DFT results

When hexagonal Al₃Pt₂La (P6/mmm, No. 191) is calculated with r2SCAN, the aluminum 3p occupation number per atom is 2.2 and the band center ε_3p − EF of occupied Al states is -3.61 eV.